Calculated properties

An O atom (bonded to 1 In and 2 Ga; 2.93 Å from the defect) at interstitial H (charge -1; as H on metal; nearest metals In at 1.7 Å, Zn at 3.0 Å, Ga at 3.2 Å, Zn at 3.4 Å and Zn at 3.5 Å) in amorphous InGaZnO4 cooled from the melt at 270 K/ps was studied in r2SCAN (remark: such values missed their lab check; a learned potential made the glass; usually not the lowest form at this charge), where its NQCC C_Q for ¹⁷O equals 3.85 MHz and its EFG asymmetry parameter η equals 0.33.

Within rev-vdW-DF2, single Rh atom on freestanding pristine monolayer 1H-NbS2 (at its most stable site) is found to have a Hirshfeld spin population of Rh, N↑ − N↓ of 0.00 μ_B and a net magnetic moment (spin) of 0 μ_B.

An inhibitor layer of acetic acid (bound by AcOH → C2H3O2* + ½ H2) on bare Cu(111) slab (1.48 nm² supercell) was studied in optB88-vdW//r2SCAN+rVV10 (remark: r2SCAN+rVV10 missed its lab check on layers' densities and losses), where its areal density at saturation (limit: no sites left, or further molecules bound more than 0.5 eV less strongly than the first) equals 6.7 molecules per nm².

Within RPBE//r2SCAN+rVV10, the reaction H2S(g) → SH* + H* (dissociative adsorption) at two bonded surface atoms (bare Ge and bare Ge) on Ge(110) surface with all other surface sites capped by H (1.36 nm² surface cell) (remark: not checked against measurements) is found to have a pre-reaction adsorption energy, negative when bound of -0.11 eV and an energy of reaction, from isolated reactants to product of -1.03 eV.

Within rev-vdW-DF2, transfer of the cyclo-CH2CHCHCHCHCH ligand from the Ir adatom of Ir(cyclo-CH2CHCHCHCHCH)* to the Ir(111) surface (remark: this method missed its lab check) is found to have an Ea from the adsorbed reactant of 0.68 eV.

a 2-atom Mo cluster on Ru(0001), with a full layer of H in fcc hollows (lowest form found, including any reaction with the surface) was studied in r2SCAN+rVV10 (remark: this method missed its lab check; it reacts with the surface, and a lower structure may well be missing), where its energy gain per atom on clustering of isolated adatoms (positive if clustering is favourable) equals 0.74 eV, its formation energy per atom with respect to bulk metal equals 1.78 eV and its average binding energy per atom of the supported cluster, free-atom reference (positive = bound) equals 4.20 eV.

wurtzite Al0.75Sc0.25N with O on 6.25% of the anion sites and compensating vacancies on 2.08% of the cation sites ((0001) film at 0% biaxial strain, one quasi-random Al35Sc12N45O3 cell, single domain) was studied in r2SCAN (remark: not checked against measurements), where its stiffness coefficient C11 equals 316 GPa, its stiffness coefficient C12 equals 142 GPa, its stiffness coefficient C13 equals 118 GPa, its stiffness coefficient C33 equals 253 GPa and its stiffness coefficient C44 equals 101 GPa.

Within scalar-relativistic LDA, the Ag + Au system (two neutral atoms in free space) (lowest-energy electronic solution found, vs. two non-interacting atoms) (remark: not checked against measurements) is found to have a potential energy of interaction with the atoms 1.5 Å apart of 31.08 eV, a potential energy of interaction with the atoms 1.6 Å apart of 18.89 eV, a potential energy of interaction with the atoms 1.8 Å apart of 5.532 eV, a potential energy of interaction with the atoms 2 Å apart of -0.064 eV, a potential energy of interaction with the atoms 2.2 Å apart of -2.178 eV and a potential energy of interaction with the atoms 2.4 Å apart of -2.765 eV.

The reaction Si-O + CH3OH → Si-OCH3 + H-O of one molecule with one Si-O bond in amorphous phase of SiO2 (IS, molecule beside a single 1.64 Å bond chosen for low ETS, 4 O around the attacked Si and 2 Si around the leaving O, whose other bond lies at 128° to this one) was studied in r2SCAN+rVV10 (remark: a learned potential made the glass), where its q_Bader(attacked Si) equals 3.25 e, its net atomic charge of the leaving O from Bader analysis equals -1.63 e, its net Bader charge on the reacting molecule's O equals -1.18 e and its Bader effective charge of the H atom that undergoes transfer equals 0.62 e.

the gas-phase dissociative ionization e⁻ + TiMe4 → TiMe3 + CH3⁺ + 2 e⁻ was studied in PBE0-D3(BJ)//ωB97X-D3(BJ) (remark: not checked against measurements), where its thermochemical reaction threshold ΔE(0 K) equals 12.60 eV.

Ce-doped InGaZnO4 (R3m, 25% of In sites substituted, 3.1×10²¹ cm⁻³) (crystalline, Ga and Zn in distinct layers, ordered neutral dopants, lattice constants fixed at pristine r2SCAN values, SOC neglected) was studied in TASK on r2SCAN geometries (remark: not checked against measurements; dopant states pin the Fermi level, so the carrier count is an estimate), where its band velocity relative to the undoped band's (corrected for the array's band folding, conduction band, at the level that 0.5 electrons per dopant would reach) equals 1, its spectral weight kept by the unfolded band (conduction band, at the level that 0.5 electrons per dopant would reach) equals 86 %, its share of the band on Ce (conduction band, at the level that 0.5 electrons per dopant would reach) equals 4.3 % and its share of the band on the replaced atom before doping (conduction band, at the level that 0.5 electrons per dopant would reach) equals 5.9 %.

Within HSE06 ΔSCF on r2SCAN+rVV10 geometries, a surface O atom (bonded to H and 2 Sr; accepting an H bond from O; level with the surface's top heavy atom; one of 4 alike) of hydroxylated tetragonal SrTiO3(001), SrO-ended, with 3.3 OH that bridge two Sr and 3.3 lattice OH per nm² (remark: its lab check passed, but had no case like this; the real surface's full reconstruction is left out; the surface is metastable, as it has a lower form) is found to have an O 1s binding energy (referenced to the vacuum level, calibrated to one measured line) of 534.47 eV and an O 1s chemical shift referenced to the substrate's own O 1s line of 1.97 eV.

Within r2SCAN, an O vacancy holding two H in amorphous In-Zn oxide (In:Zn = 2:1) (mean over sites) (remark: a learned potential made the glass; not checked against measurements) is found to have an insertion energy per H into the vacancy from H2 gas, empty charge state 0, filled charge state 0, EF = CBM (negative means favourable) of 0.16 eV and an insertion energy per H into the vacancy from H2 gas, empty charge state +2, filled charge state 0, EF = CBM (negative means favourable) of 0.84 eV.

the gas-phase reaction YMe3 + H2O → YMe2(OH) + CH4 was studied in ωB97M(2)//PBE0-D3(BJ) (remark: not checked against measurements; the reactants first form a complex; the barrier from the reactants' complex may be much higher), where its apparent enthalpy barrier of the single step at 298 K, relative to infinitely separated reactants equals -96.1 kJ/mol.

Within PBEsol, wurtzite Ga0.75Sc0.25N alloyed with La at 16.7% of the cation sites (0 GPa, Ga28Sc12La8N48 quasirandom supercell, single configuration) (remark: the same calculation in r2SCAN+rVV10 missed its lab check) is found to have a basal-plane high-frequency permittivity ε∞,11, 3 ∥ c of 6.99 and a high-frequency dielectric constant parallel to the c axis of 7.11.

Within HSE06, Cu incorporated on the Zn sublattice (Cu_Zn) in zinc monoxide (charge 0, spin 1/2, about Cs symmetry, nucleus: O with 3 Zn at 1.96 to 1.97 Å and 1 Cu at 2.01 Å, 2.01 Å from the atom with the most spin) (remark: its structure isn't quite that of the measured centre) is found to have an oxygen-17 hyperfine interaction tensor eigenvalue closest to zero of -0.49 MHz, an oxygen-17 hyperfine interaction tensor eigenvalue with the middle absolute value of 0.56 MHz, a ¹⁷O principal hyperfine coupling constant (largest in magnitude) of -12.4 MHz and a core-polarisation term of the isotropic ¹⁷O HFCC of 2.92 MHz.